Computed values

[r²SCAN] tetragonal MoNb6Ni in I4/mmm, tetragonal: Ni NQCC (absolute value) = 8.48 MHz, highest nuclear quadrupole resonance frequency of nickel = 4.24 MHz
[r²SCAN] Y8Ge3Se4S in R-3m: S NQCC (absolute value) = 1.79 MHz, highest nuclear quadrupole resonance frequency of sulfur = 0.896 MHz
[r²SCAN] BaCaLa2Rh in P4/mmm: Ca NQCC (absolute value) = 6.23 MHz, highest nuclear quadrupole resonance frequency of calcium = 1.33 MHz, EFG tensor eigenvalue Vzz for La = -5.92 ×10²¹ V/m², quadrupole asymmetry parameter for lanthanum = 0.67, La NQCC (absolute value) = 29.5 MHz, highest nuclear quadrupole resonance frequency of lanthanum = 6.01 MHz
[r²SCAN] tetragonal As2CuPdSr in P4/nmm, tetragonal: Cu NQCC (absolute value) = 2.62 MHz, highest nuclear quadrupole resonance frequency of copper = 1.31 MHz